{"formula": "SrCaO4", "sg": "C2/m", "xc": "r2SCAN+D4", "remark": "doubtful: it relaxed to a cell whose proportions differ from the given one's by over 8%", "electron effective mass [m0]": 0.74}
{"formula": "scandium niobate (ScNbO4)", "sg": "No. 12", "xc": "r²SCAN", "electron effective mass [m0]": 1.03}
{"formula": "NaYTl2Cl6", "sg": "R-3", "xc": "SOGGA", "electron effective mass [m0]": 0.68}
{"formula": "BaSrCa4O6", "sg": "No. 12", "xc": "r²SCAN", "remark": "doubtful", "electron effective mass [m0]": 0.65}
{"formula": "Ba2SrSb2", "sg": "No. 164", "xc": "TASK", "electron effective mass [m0]": 0.41}
{"formula": "Au3TaSe4", "sg": "No. 215", "xc": "EV93", "electron effective mass [m0]": 0.23}
{"formula": "ZrMnIrSi", "sg": "No. 216", "xc": "r²SCAN", "remark": "doubtful", "electron effective mass [m0]": 1.33}
{"formula": "Lu2Zr2O7", "sg": "C2/m", "xc": "r2SCAN+D3(BJ)-ATM", "electron effective mass [m0]": 0.50}
{"formula": "MnAuO3", "sg": "P21/m", "xc": "HISS", "remark": "not the ground state", "electron effective mass [m0]": 1.03}
{"formula": "Fe4AsP3Se4", "sg": "No. 1", "xc": "GGA-PBEsol", "electron effective mass [m0]": 2.13}
{"formula": "FrNa2SbS4", "sg": "I-42m", "xc": "TASK", "electron effective mass [m0]": 1.54}
{"formula": "LiNbOsSn", "sg": "No. 216", "xc": "r2SCAN+D3(BJ)-ATM+SOC", "electron effective mass [m0]": 0.38}
{"formula": "Cs4ZnCdSb2H2", "sg": "Pm", "xc": "AM05", "electron effective mass [m0]": 0.39}
{"formula": "ordered Si0.5Ge0.5S2", "sg": "No. 88", "xc": "HSE06+D3(BJ)", "electron effective mass [m0]": 0.38}
{"formula": "MgCd2Hf3N6", "sg": "No. 157", "xc": "r²SCAN", "electron effective mass [m0]": 0.30}
{"formula": "molybdenum ditelluride (MoTe2)", "sg": "No. 187", "xc": "OFR2", "electron effective mass [m0]": 0.58}
{"formula": "ordered Al0.25In0.75As0.25Sb0.75", "sg": "No. 8", "xc": "r²SCAN", "electron effective mass [m0]": 0.03}
{"formula": "SrZn2F6", "sg": "No. 162", "xc": "r²SCAN", "electron effective mass [m0]": 0.53}
{"formula": "MoBiF6", "sg": "No. 148", "xc": "HISS", "electron effective mass [m0]": 0.81}
{"formula": "YCuSnS3", "sg": "No. 40", "xc": "optB88-vdW", "remark": "doubtful", "electron effective mass [m0]": 0.64}
{"formula": "Cd4AsSe2I", "sg": "No. 121", "xc": "optPBE-vdW", "electron effective mass [m0]": 0.05}
{"formula": "ordered Zr0.5Ti0.5S2", "sg": "No. 10", "case": "isolated sheet, 2L", "xc": "r²SCAN", "electron effective mass [m0]": 0.49}
{"formula": "MgZrSe2", "sg": "No. 194", "xc": "r2SCAN+D3(BJ)+SOC", "electron effective mass [m0]": 0.59}
{"formula": "stannic oxide (SnO2)", "sg": "No. 164", "case": "isolated sheet, thickness 1 layer", "xc": "rev-vdW-DF2", "electron effective mass [m0]": 0.35}